Crystal  Symmetry  Method  Remark  Formation enthalpy [eV atom⁻¹]
CsTlIn2I4  P2/m  PET-OMat-S (machine-learned potential)  -  -0.89
Al2 As5 B1 Ga1 In1  Cm  r²SCAN+SOC  -  -0.33
Pb1 Rh4 Si3 Sr4  I4mm  PET-MAD-S 1.6 (machine-learned potential)  doubtful: it relaxed to a cell whose proportions differ from the given one's by over 8%  -0.73
Ag1 As2 Au1 Ba2  P-6m2  DFT-r2SCAN  -  -1.02
ordered Mg0.25Cd0.75Se0.25Te0.75  Cm  DFT-PBEsol  -  -0.53
Bi1 Ca2 I1 O6  R3  BLYP  doubtful: it includes the strain energy of another functional's geometry  -1.63
ordered MgZn0.5Cd0.5PtO4  Imm2  SevenNet-l3i5 (machine-learned potential)  -  -1.38
Ag1 H1 I2  I4/mcm  r²SCAN+D4  -  -0.16